optB88-vdW//r²SCAN+rVV10 run on a-Al2O3 (7.2 OH/nm²), reaction [C2H5S]* + Mo(CO)6 → [C2H5S]Mo(CO)5* + CO at a full inhibitor layer of ethanethiol (bound by EtSH + OH* → C2H5S* + H2O; 4.5 per nm²), 1.11 nm² cell (remark: not checked against measurements; one patch of a glass that a learned potential made; the slab has a lower form) finished: E_TS − E(separated reactants) = 0.57 eV, E_TS − E_IS, with the adsorbed state as initial state (IS) = 1.18 eV, reaction energy to the adsorbed products, relative to the separated reactants = 0.18 eV, ΔE, separated reactants → separated products = 0.20 eV